AlFe<sub>5</sub>Mn<sub>2</sub> (I4/mmm, #139) / DFT-PBEsol / transverse speed of sound in a polycrystal: 3.259 km/s / elastic Debye temperature: 491.3 K